Calculated properties

We ran PBE on a neutral Ge vacancy in Si2CGe [Pmm2] (32-atom cell, from the pure elements) and found that its formation enthalpy is 0.3 eV.

When a neutral N-site vacancy (VN) (site 5 of 6) in InAl5N6 [Cm] (36-atom supercell, referenced to the pure elements) is calculated with SevenNet-l3i5 (machine-learned potential), the formation enthalpy is 4.0 eV.

We ran PBE on neutral W on the Zr site (WZr) in ZrWCB [R3m] (28-atom supercell, referenced to the pure elements) and found that its formation enthalpy is 2.0 eV.

We ran PET-OMat-S (machine-learned potential) on a neutral Ge-on-Si antisite (site 1 of 2) in GeSi2N4 [Cc] (28-atom cell, from the pure elements) and found that its formation enthalpy is 2.3 eV.

We ran PBEsol on a neutral Sr vacancy in SrTiSi2 [Pmc21] (32-atom cell, from the pure elements) and found that its formation enthalpy is 2.3 eV.

When a neutral Sn-site vacancy (VSn) (next to 4 Si) in ordered Sn0.25Ge0.125Si0.625 [Amm2] (32-atom supercell, referenced to the pure elements) is calculated with PBEsol (remark: doubtful: the cell, or its vacuum, may be too small for this result), the formation enthalpy is 2.5 eV.

We ran PBEsol on a neutral native O interstitial (O_{i}) in α-PbO2 [Pbcn] (24-atom supercell, Pb-rich conditions) and found that its formation enthalpy is 3.0 eV.

When neutral Cu at an interstitial site (Cu_{i}) in Ga5AlN6 [P3m1] (48-atom supercell, referenced to the pure elements) is calculated with MACE-MPA-0 (machine-learned potential), the formation enthalpy is 4.3 eV.

We ran SevenNet-0+D3(BJ) (machine-learned potential) on neutral H at an interstitial site (H_{i}) in ordered Cd0.5Zn0.5Se [P-4m2] (32-atom supercell, referenced to the pure elements) and found that its formation enthalpy is 0.8 eV.

We ran optB88-vdW on neutral Sr on the Ba site (SrBa) in BaSrZrNbO6 [F-43m] (40-atom supercell, referenced to the pure elements) (remark: doubtful: it includes the strain energy of another functional's geometry) and found that its formation enthalpy is 0.1 eV.

We ran MACE-MPA-0+D3(BJ) (machine-learned potential) on a neutral In-site vacancy (VIn) (site 2 of 3) in ordered Sc0.5In0.5N [Amm2] (24-atom supercell, referenced to the pure elements) and found that its formation enthalpy is 3.6 eV.

When a neutral Pt vacancy in BaPtSb [P-6m2] (24-atom cell, from the pure elements) is calculated with PBE, the formation enthalpy is 1.1 eV.

When a neutral Sb-site vacancy (VSb) (site 3 of 5) in ordered Ga0.8Al0.2Sb [Cm] (30-atom supercell, referenced to the pure elements) is calculated with r2SCAN (remark: doubtful: it includes the strain energy of another functional's geometry), the formation enthalpy is 3.3 eV.

When a neutral In vacancy (next to 4 As) in InAlAsSb [P3m1] (36-atom cell, from the pure elements) is calculated with r2SCAN, the formation enthalpy is 3.4 eV.

When a neutral Te vacancy (site 3 of 3) in Sb4S3Te3 [P1] (40-atom cell, from the pure elements) is calculated with r2SCAN+D4 (remark: doubtful: it includes the strain energy of another functional's geometry), the formation enthalpy is 0.7 eV.

We ran LDA on a neutral Te vacancy (site 3 of 7) in GeBi3SbTe7 [P3m1] (36-atom cell, from the pure elements) (remark: doubtful: it includes the strain energy of another functional's geometry) and found that its formation enthalpy is 1.8 eV.

When a neutral Y-on-Tl antisite in antiperovskite Y3TlC [Pm-3m] (40-atom cell, from the pure elements) is calculated with SevenNet-0+D3(BJ) (machine-learned potential), the formation enthalpy is 1.8 eV.

We ran MACE-MPA-0 (machine-learned potential) on a neutral native C interstitial (C_{i}) in HfZr4CN4 [Cm] (30-atom supercell, referenced to the pure elements) and found that its formation enthalpy is 4.0 eV.

When a neutral Ni-on-Co antisite in Ru2CoNiAl4 [R-3m] (32-atom cell, from the pure elements) is calculated with PBEsol, the formation enthalpy is -0.2 eV.

When neutral Au on the P site (AuP) in K5AuPAs [P6_3mc] (32-atom supercell, referenced to the pure elements) is calculated with LDA, the formation enthalpy is 1.5 eV.

We ran PET-OMAD-S (machine-learned potential) on a neutral Ge vacancy (site 6 of 6) in SnSiGe2 [Pm] (24-atom cell, from the pure elements) and found that its formation enthalpy is 1.5 eV.

We ran PBE on neutral Al on the P site (AlP) (site 1 of 3) in ordered AlP0.75As0.25 [R3m] (32-atom supercell, referenced to the pure elements) and found that its formation enthalpy is 3.9 eV.

When a neutral In-site vacancy (VIn) (next to 6 In and 6 Ti) in ZrTiInN [P-6m2] (32-atom supercell, referenced to the pure elements) is calculated with PBEsol (remark: doubtful: it includes the strain energy of another functional's geometry), the formation enthalpy is 2.6 eV.

We ran PBE on a neutral In-site vacancy (VIn) (site 2 of 2) in InAlGaN3 [Pmm2] (24-atom supercell, referenced to the pure elements) and found that its formation enthalpy is 5.3 eV.